| Compound | Space group | System | Functional | Volume [Å³/atom] |
|---|---|---|---|---|
| Mg2Co3Ni3C2 | P-4m2 | - | LDA | 10.2 |
| Hf2CN | Fd-3m | - | GGA-PBEsol | 11.8 |
| cubic YGa3 | Pm-3m | - | LDA | 18.0 |
| monoclinic TaNb5C2N4 | C2/m | ε_biax = -0.8% in the (010) plane | r²SCAN | 10.8 |